Calculated properties

Os₄IrCoSi₂ (osmium iridium cobalt silicide) (P4̄m2) by DFT (LDA) → ΔEf -0.01 eV atom⁻¹
Ta₄WCr₃N₄ (tantalum tungsten chromium nitride) (Amm2) by WC (remark: doubtful: it includes the strain energy of another functional's geometry) → ΔEf -1.01 eV atom⁻¹
intermetallic RuNi₈ (I4/mmm) by MACE-MPA-0 (machine-learned potential) → ΔEf 0.04 eV atom⁻¹
Hg₄STe₆Zn₃ (R3m) by DFT-PBEsol → ΔEf -0.22 eV atom⁻¹
Tl4CdHgSe4 (P2/m) by DFT-r2SCAN → ΔEf -0.37 eV atom⁻¹
AlGa2N2P (Imm2) by DFT-HSE06 (remark: doubtful: it includes the strain energy of another functional's geometry) → ΔEf -0.58 eV atom⁻¹
C15 Al₂Pu by DFT-PBEsol (remark: not the ground state) → ΔEf -0.44 eV atom⁻¹ [experimental value: formation enthalpy -140 kJ/mol]
K₃Nb₂S₁₁ (potassium niobium sulfide) (C2/c) by DFT-PBEsol → ΔEf -0.89 eV atom⁻¹